First-principles data

compound, symmetry, system, method, remark, result
GaRh3, "P63/mmc, No. 194", -, GGA-PBEsol, without LO-TO splitting, highest Γ-point phonon frequency 264 cm⁻¹
Na3Sr3Zn3BiAs2, Imm2, -, GGA-PBEsol, doubtful: the gap is so narrow that the bands may be inverted, hole conductivity effective mass (directional harmonic mean) 0.219 mₑ
La2Tl2SSe3, P3m1, on the lattice of Y2Tl2SSe3, GGA-PBEsol, -, calculated band gap 1.08 eV
Si7C, "Pmm2, No. 25", under uniaxial strain of -2.4% in the [100] direction, vdW-DF2, -, atomic volume 18.0 Å^3/atom
KInH2, Cmcm, -, SG4, doubtful, hole conductivity effective mass (directional harmonic mean) 0.163 mₑ
LaRuGe, P4/nmm, -, GGA-PBEsol, -, density of states within about 0.2 eV of the Fermi energy 0.774 states/eV per atom; intraband plasma frequency ω_p (isotropic average) 3.320 eV; in-plane Drude plasma frequency 3.129 eV; ω_p ∥ c 3.673 eV; direction-averaged ρλ 15.28 10⁻¹⁶ Ω m²; product of resistivity and electron mean free path in the ab plane 17.10 10⁻¹⁶ Ω m²
SnAg2MgSe4, "P-42m, No. 111", under uniaxial strain of -3% in the [001] direction, GGA-PBEsol, -, atomic volume 26.6 Å^3/atom
Ca2AgIn, P4/mmm, -, PET-OMat-S (machine-learned potential), -, ΔE_f -0.39 eV/atom
SOCl2, "P21/m, No. 11", under an applied pressure of 1 GPa, r2SCAN+D3(BJ), -, atomic volume 22.2 Å^3/atom
Ti2O, Pnnm, on the lattice of Zr2O, HSE12s, -, density of states within about 0.2 eV of the Fermi energy 0.425 states/eV per atom
Pt2Mn, "Immm, No. 71", -, AM05, not the ground state, density of states within about 0.2 eV of the Fermi energy 1.159 states/eV per atom; mean Fermi speed 3.366 10⁵ m/s; spin polarization ratio near the Fermi energy 41.51 %; maximum local spin moment 3.479 μ_B
PdSbAs, Pmn21, -, HSE, -, lowest q = 0 optical phonon frequency ν_opt (minus sign if imaginary) 83.20 cm⁻¹
SnInAu, "F-43m, No. 216", -, HSE, -, calculated band gap 0.00 eV
Ir6RuFe, "Cmmm, No. 65", -, mBEEF, not the ground state, total magnetic moment per atom 0.44 μB/atom
CaSrSb2O4Cl2, "Amm2, No. 38", -, DFT-LDA, doubtful, hole conductivity effective mass (directional harmonic mean) 1.703 mₑ
W7Cu, C2/m, -, GGA-PBEsol, -, density of states within about 0.2 eV of the Fermi energy 0.498 states/eV per atom; Hill shear modulus 122.4 GPa; aggregate Young's modulus Y (VRH) 323.1 GPa; Voigt-Reuss-Hill Poisson ratio ν_VRH 0.320; v_L (polycrystal) 5.021 km s⁻¹; S-wave velocity of the polycrystalline material 2.585 km s⁻¹
Ga4N3As, "P3m1, No. 156", under uniaxial strain of -1.5% in the [1-100] direction, GGA-PBEsol, -, atomic volume 13.7 Å^3/atom
GaIn2Na3O6, "P-31m, No. 162", under uniaxial strain of +2% in the [0001] direction, DD-PBE0, -, calculated min. direct gap 4.772 eV
CdLi2SiSe2STe, "Cm, No. 8", -, GGA-PBEsol, -, ε_∞ (isotropic average) 6.195; direction-averaged n(0) 2.489
In6NbSbTe4, C2/m, -, HSE, -, atomic volume 28.7 Å^3/atom
AlIn3Sb3As, "Cm, No. 8", under uniaxial strain of -1.5% in the [100] direction, B3PW91, -, calculated min. direct gap 0.897 eV
BaMg, Fd-3m, -, WC, -, density of states within about 0.2 eV of the Fermi energy 0.364 states/eV per atom
Ba2Br5, "Ibam, No. 72", "-2.25% (001) biaxial strain, out-of-plane dimension fixed", HSE, -, density of states within about 0.4 eV of the Fermi energy 0.173 states/eV per atom; strain energy 6.256 meV/atom; average in-plane stress (tensile positive) -1.433 GPa
Al3GaAsSb3, "P3m1, No. 156", -, optB88-vdW, -, atomic volume 29.1 Å^3/atom
SnPt4Ti4Si3, "I-42m, No. 121", -, SCAN, doubtful: it includes the strain energy of another functional's geometry, ΔE_f -1.19 eV/atom
ZnCaSSe, "Pmm2, No. 25", -, DFT-LDA, -, lowest q = 0 optical phonon frequency ν_opt (minus sign if imaginary) 57.63 cm⁻¹
In8AgCuAu2, "I4/mmm, No. 139", -, GGA-PBEsol, -, bulk modulus K 69 GPa
InAg2NaCl6, "R3, No. 146", -4.5% (0001) biaxial strain, HISS, -, calculated min. direct gap 3.879 eV
KSeO2F, P21/m, +1.6% uniaxial strain along [100], MACE-MPA-0 (machine-learned potential), without LO-TO splitting, highest Γ-point phonon frequency 843 cm⁻¹
CdHgMgS3, "Imm2, No. 44", -, r²SCAN, -, calculated band gap 1.44 eV
Zn2HgSe3, "Cc, No. 9", -, DFT-LDA, doubtful: it includes the strain energy of another functional's geometry, ΔE_f -0.49 eV/atom
NiCoLaP2, "I-4m2, No. 119", -1% (001) biaxial strain, HSE, -, density of states within about 0.2 eV of the Fermi energy 0.336 states/eV per atom; spin polarization ratio near the Fermi energy -5.18 %; maximum local spin moment 1.724 μ_B; strain energy 1.962 meV/atom; average in-plane stress (tensile positive) -1.693 GPa